DFT results

With r2SCAN molecular dynamics, we obtain for one impact of a neutral 14.3 eV Xe atom on bare Pt(111) (incident at 45° from the normal, on a line that passes 1.31 Å from Pt at the top and 1.61 Å from Pt at the top, slab at 0 K) (remark: one trajectory, not a mean) a maximum depth d_max of Xe below the topmost host atom (negative above it) of -1.52 Å, a shortest distance reached between the projectile and any platinum atom of 2.08 Å and a largest recoil energy imparted to any one platinum atom of the target of 2.79 eV.